TiNiAl$_{4}$(010) surface (Amm2, No. 38), film 3.9 angstroms in thickness
functional: GGA-PBEsol
mean NN distance: 2.484 angstrom
vertical distance between the film's topmost and bottommost nuclei: 2.973 angstrom
shortest interatomic distance d$_{min}$: 2.397 angstrom

TaSiC2 (P63mc), (10-10) surface, 5.6 Å film
functional: GGA-PBE
mean NN distance: 1.896 angstrom
vertical distance between the film's topmost and bottommost nuclei: 5.148 angstrom
shortest interatomic distance d$_{min}$: 1.826 angstrom

ordered BiSbTe$_{2.5}$Se$_{0.5}$ (Cm, No. 8), two-dimensional structure, 1L nanosheet
functional: PBE+D3(BJ)
mean NN distance: 2.989 angstrom
vertical distance between the top and bottom atoms: 7.565 angstrom
a: 4.257 angstrom
b-axis length: 7.372 angstrom

NiCu$_{2}$(100) surface (Immm, No. 71), film 3.7 angstroms in thickness
functional: GGA-PBEsol
mean NN distance: 2.388 angstrom
vertical distance between the film's topmost and bottommost nuclei: 2.410 angstrom
shortest interatomic distance d$_{min}$: 2.255 angstrom

ordered GaP$_{0.4}$As$_{0.4}$Sb$_{0.2}$(100) surface (I$\bar{4}$m2, No. 119), film 4.0 angstroms in thickness
functional: GGA-PBEsol
mean NN distance: 2.367 angstrom
vertical distance between the film's topmost and bottommost nuclei: 3.742 angstrom
shortest interatomic distance d$_{min}$: 2.276 angstrom

WSeS (tungsten sulfoselenide) (P$\bar{3}$m1, No. 164), two-dimensional structure, 2-layer
functional: PBE+D3(BJ)
mean NN distance: 2.454 angstrom
vertical distance between the top and bottom atoms: 9.577 angstrom
average interlayer spacing: 6.374 angstrom

ZrPtS2Se2 (Pm), sheet, 4 layers
functional: r2SCAN+D3(BJ)
mean NN distance: 2.477 angstrom
vertical distance between the top and bottom atoms: 20.80 angstrom
average interlayer spacing: 5.890 angstrom

Cu3Au-type Pd$_{3}$Sn(111) surface, film 6.9 angstroms in thickness
functional: r²SCAN
mean NN distance: 2.795 angstrom
vertical distance between the film's topmost and bottommost nuclei: 4.620 angstrom
shortest interatomic distance d$_{min}$: 2.787 angstrom